DFT-HSE06 gives Sb substituting for S in Pt4SSe6Te [P1] (1 in 4) (remark: doubtful: it includes the strain energy of another functional's geometry) a substitution energy E_sub of 0.13 eV.
DFT-r2SCAN predicts that V substituting for Nb in NbPd2 [Immm] (1 in 9) has a unit cell dimension a of 2.813 Å, a b of 3.917 Å, a cell parameter along the c axis of 8.394 Å, an average distance from the impurity site to the 12 nearest atoms of 2.767 Å and a relative change in volume per atom of -1.002 %.
N12-SX gives the (100) surface of BaMgAsF [P4/nmm] (6.5 Å film) a calculated band gap of 1.52 eV.
DFT-PBEsol gives the (100) face of Mo5 Ta3 [No. 139] (4.5 Å film) a work function of 4.57 eV.
PBEsol+D3(BJ) predicts that a neutral missing K atom in In1 K1 Te2 [No. 140] (32-atom cell) (remark: doubtful: the moment doesn't fit the electron count, so bands are partly filled on this k-mesh) has a calculated maximum gap around the Fermi energy of 1.041 eV and a calculated occupied-unoccupied gap of 0.000 eV.
DFT-r2SCAN predicts that the (100) face of Ag1 Rb2 Se4 V1 [No. 70] (5.9 Å film) has a largest single-site spin moment (m_max) of 1.911 μ_B.
DFT-r2SCAN predicts that a neutral missing As atom (site 2 of 6) in Al4 As6 Ga3 P1 [No. 8] (28-atom cell) has an average outward displacement of the defect's nearest neighbors of -0.296 Å and a largest host-atom relaxation distance of 0.434 Å.
TASK gives a neutral Si-on-Au antisite in BaAu2SiSe4 [I222] (32-atom cell) a total magnetization of the cell of 0.994 μ_B and a largest single-site spin moment (m_max) of 0.165 μ_B.
DFT-r2SCAN gives C1 La1 Si2 V2 [No. 123] an electronic density of states near the Fermi level (within about 0.4 eV) of 0.611 states/eV per atom.
DFT-PBEsol gives a neutral Au vacancy (next to 6 Au and 8 Sc) in Sc4Au3Ge [R-3m] (32-atom cell) an electronic density of states near the Fermi level (within about 0.4 eV) of 0.909 states/eV per atom.
DFT-r2SCAN gives the (11-20) face of Hf2 Sc1 Zr4 [No. 166] (7.9 Å film) a work function of 3.14 eV.
PET-OMAD-S (machine-learned potential) predicts that the (100) surface of Pb2SnS3 [Immm] (8.3 Å film) has a surface energy of 0.31 J/m^2.